DFT results

Within transition-state theory on HSE06-D3(BJ)//r2SCAN+rVV10, the reaction O-H* + Ru(PhEt)(Et-chd) → O-Ru(PhEt)(Et-chd·H)* (Ru(PhEt)(Et-chd) = (1-ethyl-1,4-cyclohexadiene)(ethylbenzene)ruthenium) at a full inhibitor layer of acetic acid (bound by AcOH + OH* → C2H3O2* + H2O; 0.7 per nm²) on methyl-functionalized amorphous SiO$_{2}$ (model of SiOCH) with 2.8 Si-CH$_{3}$/nm² and 1.4 OH/nm² (1.45 nm² supercell, gas pressure 10 Pa) (remark: not checked against measurements; crowded by its periodic images; one patch of a glass that a learned potential made; the product can fall back, so it assumes a further step that takes 1 s; the slab may have a lower form; with estimated vibrations) is found to have a common logarithm of the net per-site reaction rate in s⁻¹ at 150 °C, competition from other reactions ignored of -20.6, a common logarithm of the net per-site reaction rate in s⁻¹ at 250 °C, competition from other reactions ignored of -19.8 and a common logarithm of the net per-site reaction rate in s⁻¹ at 350 °C, competition from other reactions ignored of -19.2.